First-principles data

We ran r2SCAN+U on CrAmCmHfO6 in F-43m and found that its N_v at room temperature is 5.4e+20 cm^-3, its ΔE to next VB (same spin) is 0.00 eV and its energy spacing ΔE between the α- and β-spin valence-band tops is 1.98 eV.

We ran r2SCAN meta-GGA on Cr3SnN in P-4m2 and found that its mean Bader basin volume V_Bader of Cr is 11.6 Å³, its mean Bader basin volume V_Bader of Sn is 24.1 Å³ and its mean Bader basin volume V_Bader of N is 10.6 Å³.

When C2H8Mn2N2Se2 in Pbca is calculated with r2SCAN+rVV10, the N 2p orbital occupancy per atom is 4.0, the centre of gravity of the occupied N 2p states with respect to the top of the valence band is -6.42 eV, the H 1s orbital occupancy per atom is 0.6, the centre of gravity of the occupied H 1s states with respect to the top of the valence band is -6.76 eV, the Mn 3d orbital occupancy per atom is 5.3 and the centre of gravity of the occupied Mn 3d states with respect to the top of the valence band is -2.34 eV.

We ran r2SCAN+rVV10 on Na3LaSc2Te6 in C2/m and found that its E_hull is 17 meV per atom, its energy of cohesion is 4.06 eV/atom, its ρ is 4.84 g/cm³ and its formation energy E_f calculated with spin–orbit coupling (SOC) is -1.463 eV/atom.

When V3Cu in Cmmm is calculated with r2SCAN meta-GGA, the bulk modulus B is 185 GPa.

When AuSn2Sb in R3m is calculated with r2SCAN+rVV10, the DOS at E_F is 0.48 per eV per atom.

When Sc4Pt2Ag in R-3m is calculated with r2SCAN meta-GGA, the bulk modulus B is 109 GPa.

When Y4W2Al3C3 in C2/c is calculated with r2SCAN meta-GGA, the Fermi-level DOS including spin-orbit effects is 0.45 per eV per atom and the cohesive energy E_c including the spin-orbit interaction is 5.83 eV/atom.